Simulation summary

Crystal & Space group & System & Functional & Remark & Result \\
\hline
alpha-quartz SiO2 & P3221 & Mg on Si's site next to a vacancy of O, in its lowest form at each charge & DD-r2SCAN & the supercell may bias an open shell's anisotropy; not checked against measurements & dE_f/dε_∥ ((001) biaxial strain, tension positive, charge state -1, E$_{F}$ = E$_{VBM}$) -96 meV/%; minimum ∂E$_{form}$/∂ε over orientations, uniaxial tension along [100] with lateral relaxation, charge state -1, Fermi level at E$_{v}$ -69 meV/%; strain coefficient of the formation energy (tension positive) for uniaxial loading along [100] with free lateral relaxation, most positive over orientations, charge -1, Fermi level at E$_{V}$ 0 meV/% \\
HfZrO4 & Pc & F on O's site next to W on Hf's site, an ordered alloy, in its lowest form at each charge & HSE06 & the supercell may bias an open shell's anisotropy; not checked against measurements & dE_f/dε_∥ ((001) biaxial strain, tension positive, charge state -1, E$_{F}$ = E$_{VBM}$) -48 meV/%; formation energy strain slope, uniaxial tension ∥ [100], q = -1, E$_{F}$ − E$_{VBM}$ = 0 5 meV/% \\
indium gallium zinc oxide & No. 10 & cobalt replacing gallium (Co$_\text{Ga}$), ordered-cation model, ground-state structure for each q & r2SCAN & the spin is unsure; the supercell may bias an open shell's anisotropy; not checked against measurements & dE_f/dε_∥ ((001) biaxial strain, tension positive, charge state +1, E$_{F}$ = E$_{VBM}$) 2 meV/%; formation energy strain slope, uniaxial tension ∥ [100], q = +1, E$_{F}$ − E$_{VBM}$ = 0 -9 meV/% \\
bixbyite diindium trioxide & - & cobalt replacing indium (Co$_\text{In}$), charge-state-specific ground-state geometry & HSE06 & the supercell may bias an open shell's anisotropy; not checked against measurements & lowest (most negative or least positive) strain derivative of the formation energy among defect orientations, (001) biaxial tension, q = 0 79 meV/%; max. slope of formation energy vs. (001) biaxial tensile strain across orientational variants of the defect, charge 0 93 meV/%; lowest slope of formation energy vs. tensile strain among defect orientations, uniaxial stress along [110], charge 0 19 meV/%; rate of change of the formation energy with uniaxial-stress tensile strain along [110], q = 0, highest value over orientations 41 meV/% \\
β-trisilicon tetranitride & - & magnesium replacing silicon (Mg$_\text{Si}$), charge-state-specific ground-state geometry & DD-r2SCAN & the supercell may bias an open shell's anisotropy; not checked against measurements & dE_f/dε_∥ ((001) biaxial strain, tension positive, charge state -1, E$_{F}$ = E$_{VBM}$) -265 meV/%; minimum ∂E$_{form}$/∂ε over orientations, uniaxial tension along [100] with lateral relaxation, charge state -1, Fermi level at E$_{v}$ -117 meV/%; strain coefficient of the formation energy (tension positive) for uniaxial loading along [100] with free lateral relaxation, most positive over orientations, charge -1, Fermi level at E$_{V}$ -23 meV/% \\
cubic Y2O3 & Ia-3 & N on O's site next to a vacancy of Y, in its lowest form at each charge & DD-r2SCAN & the supercell may bias an open shell's anisotropy; not checked against measurements & (dE_f/dε_∥)_min over orientations, (001) biaxial strain, tension positive, q = +1, E$_{F}$ = E$_{VBM}$ -33 meV/%; maximum dE_f/dε over defect orientations for biaxial tensile strain in the (001) plane, q = +1, E$_{F}$ at the VBM 70 meV/%; minimum ∂E$_{form}$/∂ε over orientations, uniaxial tension along [110] with lateral relaxation, charge state +1, Fermi level at E$_{v}$ -20 meV/%; strain coefficient of the formation energy (tension positive) for uniaxial loading along [110] with free lateral relaxation, most positive over orientations, charge +1, Fermi level at E$_{V}$ 77 meV/% \\
monoclinic hafnium(IV) oxide & - & nitrogen-carbon pair (N$_\text{O}$–C$_\text{O}$), charge-state-specific ground-state geometry & DD-r2SCAN & the supercell may bias an open shell's anisotropy; not checked against measurements & dE_f/dε_∥ ((001) biaxial strain, tension positive, charge state +2, E$_{F}$ = E$_{VBM}$) -50 meV/%; formation energy strain slope, uniaxial tension ∥ [100], q = +2, E$_{F}$ − E$_{VBM}$ = 0 5 meV/% \\
monoclinic zirconium(IV) oxide & - & titanium replacing zirconium (Ti$_\text{Zr}$), charge-state-specific ground-state geometry & r2SCAN & the supercell may bias an open shell's anisotropy; not checked against measurements & dE_f/dε_∥ ((001) biaxial strain, tension positive, charge state -1, E$_{F}$ = E$_{VBM}$) 21 meV/%; formation energy strain slope, uniaxial tension ∥ [100], q = -1, E$_{F}$ − E$_{VBM}$ = 0 -32 meV/% \\
rutile SnO2 & P42/mnm & Al on Sn's site, in its lowest form at each charge & HSE06 & the supercell may bias an open shell's anisotropy; not checked against measurements & dE_f/dε_∥ ((001) biaxial strain, tension positive, charge state +1, E$_{F}$ = E$_{VBM}$) 60 meV/%; minimum ∂E$_{form}$/∂ε over orientations, uniaxial tension along [100] with lateral relaxation, charge state +1, Fermi level at E$_{v}$ 9 meV/%; strain coefficient of the formation energy (tension positive) for uniaxial loading along [100] with free lateral relaxation, most positive over orientations, charge +1, Fermi level at E$_{V}$ 16 meV/% \\
hafnon (hafnium(IV) silicate) & - & yttrium replacing hafnium (Y$_\text{Hf}$), charge-state-specific ground-state geometry & DD-r2SCAN & the supercell may bias an open shell's anisotropy; not checked against measurements & strain derivative of the formation energy in charge state 0 under tensile biaxial strain in the (001) plane -172 meV/%; lowest slope of formation energy vs. tensile strain among defect orientations, uniaxial stress along [100], charge 0 -87 meV/%; rate of change of the formation energy with uniaxial-stress tensile strain along [100], q = 0, highest value over orientations -76 meV/% \\
alpha-aluminum(III) oxide & - & hydrogen-carbon pair (H$_\text{i}$–C$_\text{O}$), charge-state-specific ground-state geometry & HSE06 & the supercell may bias an open shell's anisotropy; not checked against measurements & strain derivative of the formation energy in charge state 0 under tensile biaxial strain in the (001) plane -114 meV/%; lowest slope of formation energy vs. tensile strain among defect orientations, uniaxial stress along [100], charge 0 -64 meV/%; rate of change of the formation energy with uniaxial-stress tensile strain along [100], q = 0, highest value over orientations -17 meV/% \\
red copper oxide & No. 224 & hydrogen-hydrogen pair (H$_\text{i}$–H$_\text{i}$), charge-state-specific ground-state geometry & HSEsol & the supercell may bias an open shell's anisotropy; not checked against measurements & (dE_f/dε_∥)_min over orientations, (001) biaxial strain, tension positive, q = +1, E$_{F}$ = E$_{VBM}$ -44 meV/%; maximum dE_f/dε over defect orientations for biaxial tensile strain in the (001) plane, q = +1, E$_{F}$ at the VBM 0 meV/%; minimum ∂E$_{form}$/∂ε over orientations, uniaxial tension along [110] with lateral relaxation, charge state +1, Fermi level at E$_{v}$ -22 meV/%; strain coefficient of the formation energy (tension positive) for uniaxial loading along [110] with free lateral relaxation, most positive over orientations, charge +1, Fermi level at E$_{V}$ 9 meV/% \\
anatase titanium(IV) oxide & - & vanadium replacing titanium, charge-state-specific ground-state geometry & DD-r2SCAN & the supercell may bias an open shell's anisotropy; not checked against measurements & dE_f/dε_∥ ((001) biaxial strain, tension positive, charge state -1, E$_{F}$ = E$_{VBM}$) -97 meV/%; minimum ∂E$_{form}$/∂ε over orientations, uniaxial tension along [100] with lateral relaxation, charge state -1, Fermi level at E$_{v}$ -60 meV/%; strain coefficient of the formation energy (tension positive) for uniaxial loading along [100] with free lateral relaxation, most positive over orientations, charge -1, Fermi level at E$_{V}$ -18 meV/% \\
monoclinic gallium sesquioxide & - & tantalum replacing gallium (Ta$_\text{Ga}$), charge-state-specific ground-state geometry & r2SCAN & the supercell may bias an open shell's anisotropy; not checked against measurements & dE_f/dε_∥ ((001) biaxial strain, tension positive, charge state +1, E$_{F}$ = E$_{VBM}$) -132 meV/%; formation energy strain slope, uniaxial tension ∥ [100], q = +1, E$_{F}$ − E$_{VBM}$ = 0 -2 meV/% \\
rhombohedral LaAlO3 & R-3c & vacancy of Al next to a vacancy of O, in its lowest form at each charge & DD-r2SCAN & rough, as the host's stress is far from linear; the supercell may bias an open shell's anisotropy; not checked against measurements & dE_f/dε_∥ ((001) biaxial strain, tension positive, charge state -2, E$_{F}$ = E$_{VBM}$) -92 meV/%; minimum ∂E$_{form}$/∂ε over orientations, uniaxial tension along [100] with lateral relaxation, charge state -2, Fermi level at E$_{v}$ -82 meV/%; strain coefficient of the formation energy (tension positive) for uniaxial loading along [100] with free lateral relaxation, most positive over orientations, charge -2, Fermi level at E$_{V}$ 10 meV/% \\
magnesium monoxide & No. 225 & osmium replacing magnesium (Os$_\text{Mg}$), charge-state-specific ground-state geometry & HSE06 & the supercell may bias an open shell's anisotropy; not checked against measurements & (dE_f/dε_∥)_min over orientations, (001) biaxial strain, tension positive, q = +2, E$_{F}$ = E$_{VBM}$ -84 meV/%; maximum dE_f/dε over defect orientations for biaxial tensile strain in the (001) plane, q = +2, E$_{F}$ at the VBM -68 meV/%; minimum ∂E$_{form}$/∂ε over orientations, uniaxial tension along [110] with lateral relaxation, charge state +2, Fermi level at E$_{v}$ -40 meV/%; strain coefficient of the formation energy (tension positive) for uniaxial loading along [110] with free lateral relaxation, most positive over orientations, charge +2, Fermi level at E$_{V}$ -32 meV/% \\
disilicon dinitride oxide & No. 36 & cobalt replacing silicon (Co$_\text{Si}$), charge-state-specific ground-state geometry & r2SCAN & the supercell may bias an open shell's anisotropy; not checked against measurements & dE_f/dε_∥ ((001) biaxial strain, tension positive, charge state -2, E$_{F}$ = E$_{VBM}$) -235 meV/%; formation energy strain slope, uniaxial tension ∥ [100], q = -2, E$_{F}$ − E$_{VBM}$ = 0 -127 meV/% \\
rutile GeO2 & P42/mnm & W on Ge's site, in its lowest form at each charge & DD-r2SCAN & the supercell may bias an open shell's anisotropy; not checked against measurements & strain derivative of the formation energy in charge state 0 under tensile biaxial strain in the (001) plane -100 meV/%; strain derivative of the defect formation energy under uniaxial tension along [100], charge state 0 -26 meV/% \\